Computed values

Formula	Space group	Case	Theory	Remark	Result
Sc3Pd2In3	P-62m	neutral Pd vacancy, 24-atom host supercell	HISS	-	density of states within about 0.4 eV of the Fermi energy 0.480 states/eV per atom
ordered ScAs0.5Sb0.5	R-3m	(11-20) slab, d_slab = 3.9 Å	HSEsol	doubtful: this k-mesh is coarse for a metal	CBM depth below vacuum 3.84 eV
TiMoTaC3	C2/m	(010) slab, d_slab = 13.9 Å	DFT-r2SCAN	-	density of states within about 0.2 eV of the Fermi energy 0.477 states/eV per atom
La2CoPtGe4	Amm2	(110) surface, 6.1 Å film	vdW-DF	doubtful: it includes the strain energy of another functional's geometry	surface formation energy 1.06 J m-2
TiVO4	-	(010) film, approximately 8 Å in thickness, {100}-oriented in the parent tetragonal frame, sulfur in place of the outermost oxygen	DFT-PBEsol	-	maximum local spin moment 0.859 μB
Cu2GeS2Se	Imm2	Mg at the Cu position, sublattice concentration 1/10	DFT-r2SCAN	-	substitution energy -1.47 eV
TbPd2Sn	-	(110) film, about 10 Å thick	DFT-r2SCAN	doubtful: the cell isn't fully relaxed	calculated energy band gap 0.00 eV
Sc3N2	P-3m1	neutral N vacancy, 35-atom host supercell, Sc-rich regime	PET-OMat-S (machine-learned potential)	-	E_f 0.49 eV
Nb6FeSn	Pm-3	Sb substituting for Sn, 1 in 4	DFT-PBEsol	-	density of states within about 0.4 eV of the Fermi energy 0.998 states/eV per atom; spin polarization near the Fermi level 15.05 %; total magnetization of the cell 2.514 μB; maximum local spin moment 1.025 μB
Pb3CdS2Te2	Pm	-	DFT-PBEsol	-	incompressibility 48 GPa
Cs3Ag3P2	R-3m	-	PET-OMat-S+D3(BJ) (machine-learned potential)	-	volume per atom 31.1 Å³/atom
Fe4CoAl5	P4/mmm	neutral Al vacancy (site 2 of 3), pure-element reservoirs, 40-atom supercell	DFT-r2SCAN	-	E_f 2.23 eV
Ba2TiS3Se	Immm	(010) slab, d_slab = 12.2 Å	DFT-r2SCAN	-	CBM depth below vacuum 4.25 eV
Hf3Ta2Ga3	P6_3/mcm	Ge at the Ga position, sublattice concentration 1/12	DFT-r2SCAN	-	substitution energy -0.69 eV
Ru2InSn	P4/mmm	-	DFT-PBEsol	-	density of states within about 0.4 eV of the Fermi energy 0.589 states/eV per atom
Pd6Au5Ag	P2/m	(001) slab, d_slab = 20.6 Å	DFT-r2SCAN	-	surface formation energy 1.19 J m-2